DFT results

At the r2SCAN+SOC level, BaHg$_2$F$_6$ (barium mercury fluoride) [No. 162] shows a valence spin splitting of 0.00 meV, a valence spin splitting coefficient α of 0.00 eV Å, a conduction spin splitting of 0.00 meV and a conduction spin splitting coefficient α of 0.00 eV Å.
At the r²SCAN level, CsKNaH$_3$ (cesium potassium sodium hydride) [No. 11] shows a volume of 22 Å³/atom.
At the r²SCAN level, La$_2$YPdPt$_2$Sn$_3$ [No. 38] shows a states at Fermi level with spin-orbit coupling of 0.33 per eV per atom.
At the r2SCAN shifted to the HSE06 gap level, PdSi$_{64}$ (palladium silicide) [No. 166] shows a refractive index at long wavelengths of 3.42, an electronic permittivity of 11.7, a refractive index at 589 nm of 3.91, a birefringence at long wavelengths of 0.054, a birefringence at 589 nm of 0.084 and an onset of direct absorption at 1 per μm of 1.91 eV.